* Nb3TiN3 (space group Immm): r2SCAN+rVV10 energy of formation -1.3 eV per atom
* AlTi2NbN4 (space group R3m): TPSS (remark: doubtful: it includes the strain energy of another functional's geometry) energy of formation -1.4 eV per atom
* C22Br14 (space group C2/m): r2SCAN+D3(BJ) energy of formation 0.2 eV per atom
* YAuPb (space group P63/mmc): GGA-PBEsol energy of formation -0.6 eV per atom
* Al2NbB4 (space group Immm): PET-MAD-S 1.6 (machine-learned potential) energy of formation -0.3 eV per atom
* Co4MgIn3 (space group P4/mmm): DFT-LDA (remark: doubtful: it includes the strain energy of another functional's geometry) energy of formation 0.1 eV per atom
* PdAgSn4 (space group P4/mmm): DFT-LDA energy of formation -0.2 eV per atom
* TaAu3Ni (space group C2/c): r²SCAN energy of formation 0.0 eV per atom
* Au3Mg4 (space group I4/mmm): r²SCAN energy of formation -0.6 eV per atom
* langasite-type Ca3Al3Si2TaO14: GGA-PBEsol energy of formation -3.1 eV per atom
* Ba3MgTa2S9 (space group P-3m1): r²SCAN energy of formation -1.8 eV per atom
* Li2UO3 (space group C2/m): rMS-RPBEl (remark: doubtful: it includes the strain energy of another functional's geometry) energy of formation -2.3 eV per atom